[PBEsol] NaAcPb₂Se₃S (#71): hole mass (harmonic mean over directions) = 0.124 m_e, shear modulus (Hill average) = 25.27 GPa, Young's modulus (Hill average) = 64.89 GPa, highest zone-centre vibration of the computed cell = 188.7 cm⁻¹, energy of mixing from NaAcPb2S4 and NaAcPb2Se4 in the I4/mmm structure = 1.261 meV/atom, Poisson's ratio (Hill average) = 0.284
[r2SCAN+SOC] SrCo2B2N (I4/mmm), at 5 GPa: density of states within about 0.2 eV of the Fermi level = 0.707 states/eV per atom
[WC] SrPbSO6 (P312), on the lattice of CaPbSO6: theoretical smallest direct gap = 1.623 eV
[LDA] bcc V, +1.5% uniaxial strain along [111], other dimensions held: resistivity times mean free path, ρλ (in the basal plane) = 3.460 10⁻¹⁶ Ω m², resistivity times mean free path, ρλ (along c) = 3.403 10⁻¹⁶ Ω m²
[HISS] HfTa2V3C6 (P4/mmm): volume = 10.1 Å³ per atom
[PBEsol] W₃Fe₅ (#123), at 3 GPa: net magnetic moment = 1.11 μB per atom
[PET-OMat-S (machine-learned potential)] LaFeF6 (Fm-3m), +1.6% biaxial strain in the (110) plane: volume = 20.1 Å³ per atom
[r2SCAN] CaYCuAl (#216): lowest optical phonon at the zone centre (negative if imaginary) = 68.40 cm⁻¹
[r2SCAN] ZnCdSSe (#8), -1% biaxial strain in the (001) plane: longest distance from S to its first shell of neighbours = 2.539 Å, strain normal to the (001) plane = 1.052 %
[PBEsol] Zn₆Se₅O (#6) (remark: doubtful: the gap is so narrow that the bands may be crossed or inverted): theoretical smallest direct gap = 0.096 eV
[PBEsol+SOC] LaBiRuAlO₆ (#146), at 12 GPa: density of states within about 0.2 eV of the Fermi level = 0.430 states/eV per atom, largest spin moment on one atom = 0.663 μB, largest orbital moment on one atom, in size = 0.062 μB
[r2SCAN] TiAs (P63/mmc), +4.5% uniaxial strain along [11-20]: electron-phonon coupling constant λ = 0.222, electrons' mean free path at 300 K = 5.633 nm
[r2SCAN] Sr₂Fe₂OS₂Cl₂ (#139), +2% uniaxial strain along [001]: density of states within about 0.2 eV of the Fermi level = 0.310 states/eV per atom, spin polarisation near the Fermi level = -99.96 %, largest spin moment on one atom = 3.503 μB, energy relative to the unstrained cell = 2.025 meV/atom, uniaxial stress, positive in tension = 1.648 GPa
[PET-OMat-S (machine-learned potential)] Pt8Pd (I4/mmm): elastic constant C44 = 68.25 GPa, Poisson's ratio (Hill average) = 0.419, longitudinal speed of sound in a polycrystal = 3.856 km/s, transverse speed of sound in a polycrystal = 1.440 km/s, elastic Debye temperature = 194.8 K
[PET-OMat-S (machine-learned potential)] RhPd₅ (#123), -1% biaxial strain in the (100) plane: lowest optical phonon at the zone centre (negative if imaginary) = 67.66 cm⁻¹
[HSE12] Ta₃Hg (#223): volume = 18.3 Å³ per atom